La2NiZn (Amm2) (+1.5% biaxial strain parallel to (001)) was studied in r2SCAN+SOC, where its computed band gap E_g equals 0.00 eV.